Crystal	Space group	Case	Method	Remark	Result
inverse Heusler Mn2CoSi	F-43m	-	DFT (PBEsol)	-	DOS within ~0.2 eV of E_F 0.768 states/eV per atom; average Fermi velocity 1.391 10⁵ m/s; spin polarization near the Fermi level 97.53 %; G_Hill 107.6 GPa; Hill-averaged Young's modulus 281.8 GPa; c11 320.3 GPa
HfAl2SrO6	P-6m2	-	DFT-LDA	-	DOS within ~0.2 eV of E_F 0.124 states/eV per atom
Ge4Zn2O4Br3Cl	P1	at 8 GPa	evGW0@r2SCAN	-	calculated minimum vertical band gap 3.169 eV
Mg3SeTe2	P-3m1	-	PET-OMAD-S (machine-learned potential)	without LO-TO splitting	highest-frequency Γ mode without LO–TO splitting 277 cm-1